Y3Sc3RhPb2 [P-62m] by r2SCAN (remark: doubtful: the average over energy may be far from the value at the Fermi level itself, and can even change the other way) -> average DOS within approximately ±0.4 eV of the Fermi level 1.012 states/eV per atom
ZrI2Cl [Amm2] by r²SCAN+D3(BJ) -> heat of formation -1.62 eV/atom
MgRu2Al3 [P4/mmm], (101) slab, 11.7-Å-thick slab by LDA (remark: doubtful: it includes the strain energy of another functional's geometry) -> surface formation energy 2.41 J/m2
Ti8Al3Ga3 [C2/m] by vdW-DF2 -> average DOS within approximately ±0.4 eV of the Fermi level 0.644 states/eV per atom
B2 IrAl [Pm-3m], Co substituting for Al, 1 in 16 by PBEsol -> average DOS within approximately ±0.4 eV of the Fermi level 0.330 states/eV per atom, spin polarisation of the electronic states near the Fermi level -28.75 %, M_tot per cell 2.478 μB, maximum site-projected spin moment 1.669 μB
NaBa3Ru2O9 [P-3m1] by LDA -> average DOS within approximately ±0.4 eV of the Fermi level 0.626 states/eV per atom
SrY2F8 [P4/mmm] by HSE06 -> computed largest energy gap near the Fermi level 8.922 eV, computed energy separation between the highest filled and lowest empty states 8.922 eV
Pt2Pd4GeSi2 [P1], neutral antisite Pd on the Pt sublattice (3-fold site), simulation box of 27 atoms by r2SCAN -> average DOS within approximately ±0.4 eV of the Fermi level 0.210 states/eV per atom
Mo2Rh3Co3 [P-6m2], Au dopant on a Co site, 1/9 substitution by PBEsol -> average DOS within approximately ±0.4 eV of the Fermi level 0.886 states/eV per atom, spin polarisation of the electronic states near the Fermi level -1.93 %, M_tot per cell 4 μB, maximum site-projected spin moment 0.645 μB
K3SiF7 [P4/mbm], neutral missing F atom (3-fold site), 44 atoms per supercell, pure elements as reference by WC (remark: doubtful: it includes the strain energy of another functional's geometry) -> defect formation enthalpy ΔH_f 6.29 eV
α-CuGaO2, Nb dopant on a Ga site, doped with 14.3% niobium by MS1 (remark: doubtful) -> M_tot per cell 1.926 μB
Y3Au2Ga [P4/mmm], (110) slab, 7.5-Å-thick slab by SG4 (remark: doubtful: it includes the strain energy of another functional's geometry) -> surface formation energy 1.19 J/m2
In5AlP4As2 [Pm] by HSE06 -> computed largest energy gap near the Fermi level 1.315 eV, computed energy separation between the highest filled and lowest empty states 1.315 eV
Rb2HgO2 [I4/mmm], (110) slab, 11.6-Å-thick slab by HSE06 -> mean nearest-neighbour (NN) spacing 2.283 Å, geometric slab thickness excluding atomic radii 8.835 Å, closest atom–atom distance 1.959 Å
CaAuBiSe3 [P21/m], (001) slab, 9.5-Å-thick slab by HSEsol -> computed band gap E_g 1.15 eV
La3InSn3 [P-1] by HSE06 -> average DOS within approximately ±0.4 eV of the Fermi level 0.531 states/eV per atom
Ti3B4 [Immm], Br dopant on a B site (3-fold site), doped with 25% bromine by PBEsol+DMFT -> largest screened d-shell local moment in the paramagnetic phase 0.088 μB, maximum equal-time d-shell moment 1.556 μB
Mg2Ir2Si [P4/mbm], neutral missing Si atom, simulation box of 40 atoms by optPBE-vdW -> average DOS within approximately ±0.4 eV of the Fermi level 0.320 states/eV per atom
Ga5PAs2Sb2 [I-4m2], (100) slab, 6.2-Å-thick slab by HSE06 -> surface formation energy 0.64 J/m2
Ag2CdSiSSe3 [Cm], (010) slab, 8.2-Å-thick slab by r²SCAN+D3(BJ)-ATM -> computed lowest direct bandgap 1.689 eV
NaSnBr3, S substituting for Br (next to 3 Na and 3 Sn) in a sheet, 1 in 12 by HSE06 -> ΔE_sub 1.98 eV
Cu2As2ClF9 [P1], two solute atoms far from each other by LDA+U (remark: not the ground state; doubtful: it includes the strain energy of another functional's geometry) -> binding energy E_b of the defect pair (negative for attraction) -0.113 eV
Na2InGaSe4 [I-4], (100) slab, 6.7-Å-thick slab by PET-OMat-S (machine-learned potential) -> surface formation energy 0.36 J/m2
Nb2TiSe6 [C2/m], two-dimensional crystal, 2 monolayers by HSE06+D3(BJ) -> workfunction 5.16 eV